Simulation summary

With DFT-r2SCAN, we obtain for neutral Te_i in monoclinic ordered HfS0.5Se0.5Te (#8) (36-atom host supercell) a DOS within ~0.4 eV of EF of 0.125 states/eV per atom.